DFT results

H transfer from adsorbed CpH to the Co/Si-terminated CoSi<sub>2</sub>(110) surface to form adsorbed Cp
functional: optB88-vdW//rev-vdW-DF2
remark: not checked against measurements
reaction energy (each species adsorbed separately): 0.21 eV

Mo(NH<sub>2</sub>)Br<sub>3</sub>* → Mo(NH)Br<sub>3</sub>* + H* on the Mo/N-terminated β-Mo<sub>2</sub>N(001) surface
functional: RPBE//rev-vdW-DF2
remark: this method puts whole depositions too far uphill; the program warned about an electronic state
reaction energy (each species adsorbed separately): 0.11 eV

scission of surface-bound CH<sub>3</sub>C into surface-bound CH<sub>3</sub> and a carbon adatom on Co(0001)
functional: optB88-vdW//rev-vdW-DF2
remark: not checked against measurements
reaction energy (each species adsorbed separately): 0.80 eV

CH<sub>2</sub>NH dissociation into CH<sub>2</sub> and NH on the Si-terminated (011) surface of PtSi (lattice axes b < a < c)
functional: r2SCAN+rVV10//rev-vdW-DF2
remark: not checked against measurements; the surface itself rearranges
reaction energy (each species adsorbed separately): 0.75 eV

clean amorphous InGaZnO<sub>4</sub> surface, etch step *In + *OH + HBr(g) → *In-Br + H2O(g) (HBr turning OH into H2O, with its Br going to In; once the site has reacted with 1 HBr), lateral cell area of 1.16 nm²
functional: HSE06-D3(BJ)//r2SCAN+rVV10
remark: not checked against measurements; one patch of a glass that a learned potential made; other bonds change too; the reference surface relaxed to a lower form
reaction energy (from the separated reactants to the separated products): -0.46 eV
reaction energy (from the separated reactants to the adsorbed products, before desorption): -1.69 eV
desorption energy of the gaseous product: 1.24 eV

surface reaction CH<sub>3</sub>C(CH<sub>2</sub>)(CH<sub>3</sub>)NH<sub>2</sub>_ads → CH<sub>3</sub>C(CH)(CH<sub>3</sub>)NH<sub>2</sub>_ads + H_ads on single-crystal Rh(111)
functional: RPBE//rev-vdW-DF2
remark: not checked against measurements
reaction energy (each species adsorbed separately): -0.12 eV

migration of N(CH<sub>3</sub>)<sub>2</sub> from adsorbed Al(N(CH<sub>3</sub>)<sub>2</sub>)(acac) onto the Al/Ir-terminated IrAl(110) surface to leave adsorbed Al(acac), acac: acetylacetonate
functional: rev-vdW-DF2
remark: this method puts whole depositions too far uphill
reaction energy (each species adsorbed separately): 0.51 eV

amorphous SiO<sub>2</sub> with an areal OH density of 4.1 groups/nm², reaction O-H* + (O)2Zr(NMe2)2* → (O)3Zr(NMe2)* + HNMe2 (later ligand exchange; following O-H* + Zr(NMe2)4 → O-Zr(NMe2)3* + HNMe2 and then O-H* + O-Zr(NMe2)3* → (O)2Zr(NMe2)2* + HNMe2; the grafted Zr is bonded to two O of the surface), 1.45 nm² slab cell
functional: rev-vdW-DF2//r2SCAN+rVV10
remark: not checked against measurements; one patch of a glass that a learned potential made
reaction energy (to the separated products, at the best site found): 0.10 eV

CH<sub>3</sub>N(CH<sub>3</sub>)CH<sub>2</sub>C(CH<sub>3</sub>)(O)O* + O* → CH<sub>3</sub>N(CH<sub>2</sub>)CH<sub>2</sub>C(CH<sub>3</sub>)(O)O* + OH* on Cu(111)
functional: rev-vdW-DF2
remark: not checked against measurements
reaction energy (each species adsorbed separately): 0.07 eV

reaction Ir(cyclo[CH2CHCHCHCHCH])(MeCp)* → Ir(MeCp)* + cyclo[CH2CHCHCHCHCH]* on Ir(111)
functional: r2SCAN+rVV10//rev-vdW-DF2
remark: this method puts whole depositions too far uphill
reaction energy (each species adsorbed separately): -0.84 eV

reaction Ti(CH3NCH2)(N(CH3)2)* → Ti(N(CH3)2)* + CH3NCH2* on N/Ti-terminated TiN(100)
functional: optB88-vdW//rev-vdW-DF2
remark: this method puts whole depositions too far uphill
reaction energy (each species adsorbed separately): 2.09 eV

surface reaction CH<sub>3</sub>N(CH<sub>3</sub>)CH<sub>2</sub>CHN(CH<sub>3</sub>)CH<sub>3</sub>* → CH<sub>3</sub>N(CH<sub>3</sub>)CHCHN(CH<sub>3</sub>)CH<sub>3</sub>* + H* on the Ni-terminated δ-Ni<sub>2</sub>Si(100) surface (axes b < a < c)
functional: r2SCAN+rVV10//rev-vdW-DF2
remark: not checked against measurements
reaction energy (each species adsorbed separately): 0.25 eV